DFT results

Cu6BiSbTe8 (Amm2) by SCAN+rVV10 (remark: doubtful: it includes the strain energy of another functional's geometry) → mixing enthalpy with respect to I-42m Cu3BiTe4 and I-42m Cu3SbTe4 0.237 meV per atom